DFT results

With B2GP-PLYP-D3(BJ)//ωB97X-D3(BJ), we obtain for the gas-phase dissociative ionization e⁻ + SiH2(OSiMe3) → SiH2⁺ + OSiMe3 + 2 e⁻ (remark: not checked against measurements) an E$_{th}$ (thermochemical, 0 K) of 13.55 eV.